First-principles data

formula, theory, remark, activation barrier with respect to the separately adsorbed reactants [eV]
reaction Mo(C6H6)* + O* → Mo(cyclo[CCHCHCHCHCH])* + OH* on Mo(111), r2SCAN+rVV10//rev-vdW-DF2, the same calculation in rev-vdW-DF2 missed its lab check, 1.30
surface reaction RuCl₂(CO)₃* + Al* ⟶ RuCl(CO)₃* + AlCl* on the Ru(0001) slab, optB88-vdW//rev-vdW-DF2, the same calculation in rev-vdW-DF2 missed its lab check, 0.27
surface reaction CHCHCHCHCHC* + O* ⟶ CCHCHCHCHC* + OH* on the Rh(111) slab, rev-vdW-DF2, this method missed its lab check, 1.35